SrBi2TiO6 in R3 was studied in r²SCAN, where its volume equals 14.9 Å³ per atom.